{"compound": "cubic IrCaNaH6", "space_group": "F-43m, #216", "method": "r2SCAN meta-GGA", "strongest infrared line [cm-1]": 1757, "strongest infrared line's intensity [km/mol]": 4622, "total infrared intensity [km/mol]": 5403, "highest polar longitudinal frequency [cm-1]": 1822}
{"compound": "tetragonal Bi2Ba5OS", "space_group": "P4/mmm, #123", "method": "r2SCAN+rVV10", "remark": "has imaginary modes", "most imaginary phonon frequency [cm-1]": -77, "highest phonon frequency [cm-1]": 382, "highest longitudinal phonon frequency at gamma [cm-1]": 273}